Crystal & Symmetry & System & Method & Remark & Result \\
\hline
amorphous In-Ga-Zn-O (In:Ga:Zn = 1:3:6) & - & H atom (of a hydroxyl; nearest O at 1.005 and 1.65 Å; its O has Ga at 1.86 Å (which has 4 O), Zn at 1.91 Å (4 O)) at interstitial H (charge +1; as a hydroxyl; nearest metals Zn at 2.4 Å, Ga at 2.5 Å, Zn at 2.6 Å, Zn at 2.8 Å and Zn at 2.9 Å) & LAK on r²SCAN geometries & such values missed their lab check, which had only other elements; a learned potential made the glass & ²H quadrupole coupling constant C_Q 0.179 MHz; quadrupolar asymmetry parameter η_Q 0.11 \\
adsorbed manganese cluster of 2 atoms on single-layer WSe2 & - & most stable of the structures adsorbed flat & r²SCAN+rVV10 & - & r_min(Mn-Mn) within the cluster 2.66 angstrom; shortest bond length to surface Se 2.69 angstrom; Q_Bader of the cluster 0.77 e; Hirshfeld-partitioned net spin moment on the supported cluster 9.6 μB; adhesion energy relative to the free cluster frozen in its supported geometry (positive = bound) 1.33 eV \\
clean Mo(110) & - & HfCl4 adsorbed on a full inhibitor layer of bis(dimethylamino)dimethylsilane (bound by SiMe2(NMe2)2 → SiC6H17N2* + ½ H2; 2.0 per nm²), 1.54 nm² periodic slab model & transition-state theory on r²SCAN+rVV10 & not checked against measurements; it binds more strongly between the inhibitors; rates may be too high at low temperature; with estimated vibrations & Arrhenius E_des for intact molecular desorption at 250 °C 0.40 eV; log10 of the prefactor of molecular desorption in s⁻¹ at 250 °C 16.5; log10(k_des/s⁻¹) for molecular desorption at 150 °C 11.6; log10(k_des/s⁻¹) for molecular desorption at 250 °C 12.6 \\
hydroxylated monoclinic ZrO2(-111), with 4.5 bridging OH per nm² & - & reaction O-H* + Ru(tmm)(CO)3 → O-Ru(CO)3(tmm·H)* (Ru(tmm)(CO)3 = tricarbonyl(trimethylenemethane)ruthenium) at a full inhibitor layer of butylphosphonic acid (bound by BuPO3H2 + OH* → PC4H10O3* + H2O; 4.5 per nm²), less one molecule per cell,, 1.33 nm² cell & r²SCAN+rVV10 & not checked against measurements; the reference layer relaxed to a lower form & ΔE_rxn (separated reactants → adsorbed products) 1.77 eV \\
Mo5As4 & I4/m & r2SCAN structure & r²SCAN + spin-orbit coupling + Boltzmann transport with a constant mean free path & not checked against measurements & transverse orbital magnetoresistance Δρ/ρ at Bλ = 100 T nm (averaged over three axes) 1.1 %; transverse orbital magnetoresistance Δρ/ρ at Bλ = 1000 T nm (averaged over three axes) 34 %; ordinary (orbital) longitudinal magnetoresistance averaged over three axes at a field–mean-free-path product of 100 T nm 0.67 %; ordinary (orbital) longitudinal magnetoresistance averaged over three axes at a field–mean-free-path product of 1000 T nm 23 % \\
gaseous Sb(NH2)3 & - & name: triamidoantimony & CCSD(T)//ωB97X-D3(BJ) & not checked against measurements & vertical IP 8.81 eV; adiabatic IP 8.22 eV \\
clean Si(001)-2×1, strained by +3.0% in its plane & - & reaction SiHCl3(g) → SiHCl2* + Cl* (dissociative adsorption; the two halves go to the two atoms of one dimer) at whichever two nearby dimer atoms give the lowest path (bare Si and bare Si), 2.51 nm² cell & rev-vdW-DF2//r²SCAN+rVV10 & r2SCAN+rVV10 missed its lab check on barriers; a barrierless path may exist & E_a from the adsorbed state 0.13 eV; ΔE_TS with reactants at infinite separation as reference -0.25 eV; reverse barrier height E_b,rev 2.08 eV; overall reaction barrier, maximum energy rise from any state to a subsequent state 0.13 eV \\
cubic yttrium oxide & #206 & O-site P (P(O)), atoms exchanged with reservoirs of the pure elements & HSE06 & not checked against measurements & defect formation energy at mid-gap 6.48 eV; favoured charge state with the Fermi energy at the middle of the band gap 1 e; ΔE_f(q = +1) with the Fermi energy at the VBM 3.65 eV; ΔE_f(q = -1) with the Fermi energy at the VBM 10.59 eV \\